According to PET-OMat-S (machine-learned potential), SrMgCdSi$_2$ (P4$_2$/mmc) has a formation energy of -0.3 eV/atom.
At the LDA level, ordered HfSn$_{0.5}$Ge$_{0.5}$O$_4$ (Cmmm) (remark: doubtful: it includes the strain energy of another functional's geometry) shows a formation energy of -2.9 eV/atom.
At the HSE06 level, SrSn$_2$Se$_3$ (Immm) shows a formation energy of -1.0 eV/atom.
At the HSE06 level, Ca4Au2S (P21/m) (remark: doubtful: it includes the strain energy of another functional's geometry) shows a formation energy of -0.8 eV/atom.
At the SevenNet-l3i5 (machine-learned potential) level, Sn$_3$Pb$_3$Se$_5$Te (P3m1) shows a formation energy of -0.5 eV/atom.
According to r2SCAN, TaNb$_2$Mo$_3$ (P2/m) has a formation energy of -0.1 eV/atom.
At the SevenNet-l3i5 (machine-learned potential) level, Ca$_2$ZnSn$_2$ (C2/m) shows a formation energy of -0.6 eV/atom.
According to r²SCAN+D3(BJ), TaPt$_2$S$_2$Se$_4$ (P3m1) has a formation energy of -0.6 eV/atom.
According to PBEsol, Cd4SSe2Te (I-42m) has a formation energy of -0.5 eV/atom.
At the PBEsol level, ordered MgS$_{0.6}$Se$_{0.4}$ (Immm) shows a formation energy of -1.4 eV/atom.
According to r2SCAN, V3Pt (Pm-3m) has a formation energy of -0.3 eV/atom.
At the MACE-MPA-0 (machine-learned potential) level, EuNiGe$_3$ (I4mm) shows a formation energy of -0.5 eV/atom.
According to vdW-DF3-opt1, Ta$_2$WPtSe$_8$ (P-6m2) (remark: doubtful: it includes the strain energy of another functional's geometry) has a formation energy of -0.5 eV/atom.
According to PBEsol, CoPd4In5 (P4/mmm) has a formation energy of -0.4 eV/atom.
According to PBEsol, Ti$_4$P$_5$ (I4/m) has a formation energy of -1.0 eV/atom.
At the r2SCAN level, LaNiGa5 (P4/mmm) shows a formation energy of -0.4 eV/atom.
At the RPA@r²SCAN level, LaNiO$_3$ (Imma) shows a formation energy of -2.4 eV/atom.
At the PBEsol level, Ag$_3$AlS$_4$ (Pc) shows a formation energy of -0.3 eV/atom.
According to MS2, As2SbTe3 (P-3m1) (remark: doubtful: it includes the strain energy of another functional's geometry) has a formation energy of 0.0 eV/atom.
According to optB88-vdW, Zr$_6$AlSi (P-6m2) (remark: doubtful: it includes the strain energy of another functional's geometry) has a formation energy of -0.3 eV/atom.
According to mBEEF, TaMoO$_5$ (P4/nmm) has a formation energy of -2.5 eV/atom.
At the HSE06 level, KAlHfTiO6 (F-43m) (remark: doubtful: it includes the strain energy of another functional's geometry) shows a formation energy of -2.2 eV/atom.
At the r²SCAN+D3(BJ) level, LiIrS$_2$ (P-3m1) shows a formation energy of -1.0 eV/atom.
According to r2SCAN, CoWAs$_2$ (P6$_3$/mmc) has a formation energy of -0.1 eV/atom.